Rb₂TiTeO₆ (Fm-3m) by G0W0 with spin-orbit coupling -> calculated band-gap energy 3.01 eV
SrZn2O3 (Immm) by evGW0 -> calculated band-gap energy 3.65 eV
SnTe₂ (P-3m1) by HSE06 -> calculated band-gap energy 0.00 eV
Th₂SbN₂ (I4/mmm) by r2SCAN+rVV10 -> calculated band-gap energy 0.00 eV
As₂S₅ (P2₁/c) by HSE06 -> calculated band-gap energy 2.69 eV [measured: As2S5 (amorphous): optical gap = 2.2 eV (optical absorption edge)]
RbK2Ag3P2 (R-3m) by HSE06 -> calculated band-gap energy 1.70 eV
scheelite-type SrMoO4 (I41/a) by HSE06 -> calculated band-gap energy 5.22 eV
AlSiO₃ (P-31m) by HSE06 -> calculated band-gap energy 6.83 eV